Computed values

r²SCAN run on Ba4Ga2Al3 (C2/m) (remark: metallic, and in good metals electrons carry most of the heat) finished: B/G ratio = 1.41, compressional wave velocity = 3.23 km/s, speed of sound (transverse waves) = 1.95 km/s, mean sound velocity v_m = 2.16 km/s, Debye temperature (Θ_D) = 201 K, κ_min = 0.39 W/mK
r2SCAN+rVV10 run on C12H14N4 (P-1) finished: B/G ratio = 1.93, compressional wave velocity = 4.72 km/s, speed of sound (transverse waves) = 2.61 km/s, mean sound velocity v_m = 2.91 km/s, Debye temperature (Θ_D) = 436 K, κ_min = 1.4 W/mK
r²SCAN run on Zr6FePt2 (Amm2) (remark: metallic, and in good metals electrons carry most of the heat) finished: B/G ratio = 3.92, compressional wave velocity = 4.39 km/s, speed of sound (transverse waves) = 1.92 km/s, mean sound velocity v_m = 2.16 km/s, Debye temperature (Θ_D) = 239 K, κ_min = 0.63 W/mK
r2SCAN+U run on In3CrO6 (R-3) finished: B/G ratio = 2.48, compressional wave velocity = 6.41 km/s, speed of sound (transverse waves) = 3.28 km/s, mean sound velocity v_m = 3.68 km/s, Debye temperature (Θ_D) = 475 K, κ_min = 1.4 W/mK
r²SCAN run on Y2Pt2Zn15 (R-3m) (remark: metallic, and in good metals electrons carry most of the heat) finished: B/G ratio = 2.27, compressional wave velocity = 4.38 km/s, speed of sound (transverse waves) = 2.31 km/s, mean sound velocity v_m = 2.58 km/s, Debye temperature (Θ_D) = 307 K, κ_min = 0.80 W/mK
r²SCAN run on Sr6PtAu5 (Cmmm) (remark: metallic, and in good metals electrons carry most of the heat) finished: B/G ratio = 2.25, compressional wave velocity = 2.90 km/s, speed of sound (transverse waves) = 1.53 km/s, mean sound velocity v_m = 1.71 km/s, Debye temperature (Θ_D) = 170 K, κ_min = 0.37 W/mK
r²SCAN run on Ti3Pt2In3 (P-62m) (remark: metallic, and in good metals electrons carry most of the heat) finished: B/G ratio = 2.21, compressional wave velocity = 4.62 km/s, speed of sound (transverse waves) = 2.45 km/s, mean sound velocity v_m = 2.74 km/s, Debye temperature (Θ_D) = 311 K, κ_min = 0.77 W/mK
r²SCAN run on Ca2Mg6Sn3 (P-62m) (remark: metallic, and in good metals electrons carry most of the heat) finished: B/G ratio = 1.87, compressional wave velocity = 4.51 km/s, speed of sound (transverse waves) = 2.52 km/s, mean sound velocity v_m = 2.80 km/s, Debye temperature (Θ_D) = 279 K, κ_min = 0.59 W/mK
r²SCAN run on AgGa (Pnma) (remark: metallic, and in good metals electrons carry most of the heat) finished: B/G ratio = 3.25, compressional wave velocity = 3.78 km/s, speed of sound (transverse waves) = 1.76 km/s, mean sound velocity v_m = 1.99 km/s, Debye temperature (Θ_D) = 228 K, κ_min = 0.60 W/mK
r2SCAN+rVV10 run on C26H22N4O6 (P-1) finished: B/G ratio = 2.91, compressional wave velocity = 4.04 km/s, speed of sound (transverse waves) = 1.96 km/s, mean sound velocity v_m = 2.20 km/s, Debye temperature (Θ_D) = 315 K, κ_min = 1.0 W/mK
r2SCAN+rVV10 run on CaAg2SnSe4 (I222) finished: B/G ratio = 4.26, compressional wave velocity = 2.84 km/s, speed of sound (transverse waves) = 1.20 km/s, mean sound velocity v_m = 1.36 km/s, Debye temperature (Θ_D) = 137 K, κ_min = 0.33 W/mK
r²SCAN run on YPt3Al2 (P63/mmc) (remark: metallic, and in good metals electrons carry most of the heat) finished: B/G ratio = 2.13, compressional wave velocity = 4.59 km/s, speed of sound (transverse waves) = 2.47 km/s, mean sound velocity v_m = 2.75 km/s, Debye temperature (Θ_D) = 318 K, κ_min = 0.80 W/mK
r2SCAN+U run on BaFe(PO4)F2 (P21/c) finished: B/G ratio = 1.96, compressional wave velocity = 5.62 km/s, speed of sound (transverse waves) = 3.09 km/s, mean sound velocity v_m = 3.45 km/s, Debye temperature (Θ_D) = 436 K, κ_min = 1.2 W/mK
r²SCAN run on Sr3Ir2Sn4 (C2/m) (remark: metallic, and in good metals electrons carry most of the heat) finished: B/G ratio = 2.07, compressional wave velocity = 3.47 km/s, speed of sound (transverse waves) = 1.88 km/s, mean sound velocity v_m = 2.10 km/s, Debye temperature (Θ_D) = 208 K, κ_min = 0.44 W/mK
r²SCAN run on PrAlSi2 (P-3m1) (remark: metallic, and in good metals electrons carry most of the heat) finished: B/G ratio = 1.96, compressional wave velocity = 5.56 km/s, speed of sound (transverse waves) = 3.07 km/s, mean sound velocity v_m = 3.42 km/s, Debye temperature (Θ_D) = 368 K, κ_min = 0.85 W/mK
r²SCAN run on La2Ir4GeAs3 (P-4m2) (remark: metallic, and in good metals electrons carry most of the heat) finished: B/G ratio = 2.61, compressional wave velocity = 4.55 km/s, speed of sound (transverse waves) = 2.29 km/s, mean sound velocity v_m = 2.57 km/s, Debye temperature (Θ_D) = 288 K, κ_min = 0.72 W/mK
r²SCAN run on Fe6CoAl (P4/mmm) (remark: metallic, and in good metals electrons carry most of the heat) finished: B/G ratio = 1.93, compressional wave velocity = 6.32 km/s, speed of sound (transverse waves) = 3.50 km/s, mean sound velocity v_m = 3.90 km/s, Debye temperature (Θ_D) = 509 K, κ_min = 1.4 W/mK
r²SCAN run on Cu2HgGeSe2S2 (Fmm2) finished: B/G ratio = 2.64, compressional wave velocity = 4.15 km/s, speed of sound (transverse waves) = 2.08 km/s, mean sound velocity v_m = 2.33 km/s, Debye temperature (Θ_D) = 250 K, κ_min = 0.60 W/mK
r2SCAN+U run on Ca2CoSbO6 (P21/m) finished: B/G ratio = 1.94, compressional wave velocity = 7.35 km/s, speed of sound (transverse waves) = 4.06 km/s, mean sound velocity v_m = 4.52 km/s, Debye temperature (Θ_D) = 595 K, κ_min = 1.7 W/mK
r²SCAN run on TbB12 (Fm-3m) (remark: metallic, and in good metals electrons carry most of the heat) finished: B/G ratio = 1.05, compressional wave velocity = 10.6 km/s, speed of sound (transverse waves) = 6.84 km/s, mean sound velocity v_m = 7.51 km/s, Debye temperature (Θ_D) = 1113 K, κ_min = 3.3 W/mK [experiment: Debye temperature = 810 K (diffraction, x-ray)]
r²SCAN run on NbV2Mo3 (P4/mmm) (remark: metallic, and in good metals electrons carry most of the heat) finished: B/G ratio = 3.64, compressional wave velocity = 5.98 km/s, speed of sound (transverse waves) = 2.68 km/s, mean sound velocity v_m = 3.03 km/s, Debye temperature (Θ_D) = 365 K, κ_min = 1.0 W/mK
r²SCAN run on LaYNiIr (Amm2) (remark: metallic, and in good metals electrons carry most of the heat) finished: B/G ratio = 3.10, compressional wave velocity = 3.63 km/s, speed of sound (transverse waves) = 1.73 km/s, mean sound velocity v_m = 1.94 km/s, Debye temperature (Θ_D) = 206 K, κ_min = 0.50 W/mK
r²SCAN run on Y2PdZn3Al4 (P-4m2) (remark: metallic, and in good metals electrons carry most of the heat) finished: B/G ratio = 2.11, compressional wave velocity = 5.29 km/s, speed of sound (transverse waves) = 2.86 km/s, mean sound velocity v_m = 3.19 km/s, Debye temperature (Θ_D) = 360 K, κ_min = 0.88 W/mK
r²SCAN run on Sc3Ga4Al2 (C2/m) (remark: metallic, and in good metals electrons carry most of the heat) finished: B/G ratio = 1.36, compressional wave velocity = 6.04 km/s, speed of sound (transverse waves) = 3.68 km/s, mean sound velocity v_m = 4.06 km/s, Debye temperature (Θ_D) = 464 K, κ_min = 1.1 W/mK